Task: estimate the PBE0-D3(BJ) result for the gas-phase reaction Pt(MeCp)Me3 + H2 → Pt(MeCp)HMe2 + CH4 (remark: not checked against measurements).
Answer: reaction enthalpy at 298 K -74.1 kJ/mol and reaction entropy at 298 K and 1 bar 21 J/(mol K)

Task: estimate the r²SCAN+rVV10 result for ZrO2:Ge (Pca2₁, Ge on 6.25% of cation sites) (epitaxially strained to the (001) plane of the polar phase at +1% biaxial strain, in its own lowest-energy orientation, single Zr30Ge2O64 SQS) (remark: not checked against measurements).
Answer: energy relative to the polar Pca21 film -4.2 meV per formula unit

Q: What does r2SCAN give for Al on the Sc site (Al_Sc) in cubic Sc2O3 (Ia-3, no. 206) (lowest-energy structure taken separately for each charge) (remark: not checked against measurements)?
A: The relaxation volume (charge +1, Fermi level at the valence band top) is -6.3 Å³ and the relaxation volume (charge +1, Fermi level at the conduction band bottom) is -4.9 Å³.

Task: estimate the r²SCAN+rVV10 result for the reaction SiH4(g) + H* → SiH3* + H2(g) (exchange with a surface group; the two bonds swap partners) at a surface Ge atom next to Si on hydrogen-covered silicon (001) 2×1 surface (2.36 nm² slab cell).
Answer: length of the new Si-Ge bond in the product 2.37 Å